Simulation summary

Ca2CuH6 [I4/mmm] was studied in DFT (r2SCAN), where its α²F-weighted log-average phonon energy from r2SCAN equals 57.7 meV, its λL (clean limit, r2SCAN) equals 61 nm, its clean-limit coherence length (r2SCAN) equals 47 nm, its superconducting gap variation over the Fermi surface (r2SCAN) equals 82 % and its λ⟨ω²⟩ (r2SCAN) equals 4185 meV². BeAl2O4 [Pnma] (temperature: 300, bands: hse06, carriers: holes, doping: 19) was studied in r2SCAN's bands fitted to HSE06's (with spin-orbit coupling), where its SOC-included HSE06 gap of the input bands equals 8.33 eV. Tl5Se2I [I4/mcm] was studied in r2SCAN+rVV10, where its electron effective mass m* equals 0.33 m_e. AlCNbSc2 [P4/mmm] was studied in r2SCAN+rVV10, where its cell volume per atom equals 17 A^3/atom. Bi2OS2 [P4/nmm] was studied in DFT (r2SCAN), where its electron effective mass m* equals 0.26 m_e. Within DFT (r2SCAN), MgAl2S4 (magnesium thioaluminate) [R-3m] is found to have a calculated density of 2.32 g/cc, an energy relative to competing phases of 28 meV/atom and a cohesive energy per atom of 4.33 eV atom⁻¹. LaH3 (lanthanum trihydride) [P63cm] (temperature: 300, bands: hse06, carriers: holes, doping: 19) was studied in perturbation theory (r2SCAN), where its clamped-ion permittivity ε∞ used for AMSET transport calculations equals 5.9. Within DFT (r2SCAN), Cl3LiPb [R3c] is found to have a net magnetic moment μ of 0.0 Bohr magnetons per atom.